{"formula": "Cd2 Mg1 O4 Zn1", "sg": "Pmmm, #47", "xc": "MS-B86bl", "remark": "doubtful: the cell and its end members may not have kept one structure", "ΔE_mix vs. Pmmm MgCd3O4 and Pmmm MgZn3O4 [meV per atom]": 88.39}